First-principles data

I4 Rb1 Sc1 in C2/c was studied in r2SCAN+rVV10, where its mean Bader basin volume (Rb) equals 29.5 Å³, its mean Bader basin volume (Sc) equals 11.4 Å³ and its mean Bader basin volume (I) equals 51.2 Å³. Within r2SCAN meta-GGA, Cu2ZrSe2S in C2/m is found to have a r2SCAN gap without the coupling of 0.40 eV. C2 Ni1 Pu1 in Amm2 was studied in r2SCAN meta-GGA, where its plasma frequency equals 0.95 eV, its rms Fermi velocity equals 1.09 ×10⁵ m/s, its resistivity times mean free path equals 65.7 ×10⁻¹⁶ Ω m², its lowest plasma frequency equals 0.78 eV, its highest plasma frequency equals 1.03 eV and its resistivity times mean free path along best axis equals 58.6 ×10⁻¹⁶ Ω m². Within r2SCAN meta-GGA, Ba2Pd4Ga3Sn in P-4m2 is found to have an electrons per atom (filled shells, Ba 5p) of 5.9, a band centre from the Fermi level (filled shells, Ba 5p) of -13.38 eV, an electrons per atom (filled shells, Pd 4d) of 9.4, a band centre from the Fermi level (filled shells, Pd 4d) of -3.14 eV, an electrons per atom (filled shells, Ga 4s) of 1.4 and a band centre from the Fermi level (filled shells, Ga 4s) of -6.14 eV.